Computed values

Zr₂NiPdCu₂In₂ in No. 115 / r2SCAN meta-GGA / calculated energy band gap 0.00 eV
Au₃In₂Sb in No. 63 / r2SCAN meta-GGA / plasma frequency 5.32 eV / Fermi-surface rms average of v_F 9.00 ×10⁵ m/s / figure of merit ρ_0λ 16.5 ×10⁻¹⁶ Ω m² / smallest intraband plasma frequency 5.07 eV / largest principal plasma frequency 5.57 eV / ρ × λ (best axis) 14.5 ×10⁻¹⁶ Ω m²
TaNbGaC in No. 164 / r2SCAN meta-GGA / Nb quadrupolar coupling magnitude 28.3 MHz / highest pure quadrupole resonance frequency of niobium 4.71 MHz / main component V_zz of the EFG tensor at Ga -13.2 ×10²¹ V/m² / gallium electric field gradient (EFG) asymmetry parameter 0.00 / Ga quadrupolar coupling magnitude 54.7 MHz / highest pure quadrupole resonance frequency of gallium 27.4 MHz
Dy₂Cu(SO₄)₂(TeO₃)₂ in No. 2 / HSE06 hybrid DFT (remark: 4f levels left out) / calculated energy band gap 4.34 eV
C₁₂H₂₀N₂O₆ in No. 2 / r2SCAN+rVV10 / per-atom electron population of the occupied C(2p) states 2.6 / carbon 2p band centre (filled states only, valence band top at zero) -4.55 eV / per-atom electron population of the occupied H(1s) states 0.6 / hydrogen 1s band centre (filled states only, valence band top at zero) -4.94 eV / per-atom electron population of the occupied O(2p) states 4.7 / oxygen 2p band centre (filled states only, valence band top at zero) -3.27 eV
VMo4 in R-3m / r2SCAN meta-GGA / mean net atomic charge of V from Bader analysis 0.75 e / mean net atomic charge of Mo from Bader analysis -0.19 e
LiScAgIn in No. 216 / r2SCAN meta-GGA / volume-specific absorption cross-section σ_abs/V of a small sphere in H₂O (400–700 nm) 12 μm²/μm³ / volume-specific absorption cross-section σ_abs/V of a small sphere in H₂O (700–1350 nm) 3.6 μm²/μm³
LaYW2C3 in Cm / r2SCAN meta-GGA (remark: metallic, and in good metals electrons carry most of the heat) / K/G 1.66 / v_l 5.47 km s⁻¹ / transverse wave speed c_T 3.16 km s⁻¹ / average acoustic velocity 3.51 km s⁻¹ / θ_D 417 K / lower limit of lattice thermal conductivity 1.0 W/m-K
Sr4Se3S in R-3m / r2SCAN+rVV10 / main component V_zz of the EFG tensor at S -0.77 ×10²¹ V/m² / sulfur electric field gradient (EFG) asymmetry parameter 0.00 / S quadrupolar coupling magnitude 1.29 MHz / highest pure quadrupole resonance frequency of sulfur 0.644 MHz
LaMoO₄ in No. 88 / r2SCAN+U / hull distance 24 meV atom⁻¹ / volumetric mass density 5.81 g/cm³
Y₅NiBi₂ in No. 62 / r2SCAN+rVV10 / g(E_F) 0.57 per eV per atom
SnH₄ in No. 15 / r2SCAN+rVV10 / CBM effective mass 0.54 m_0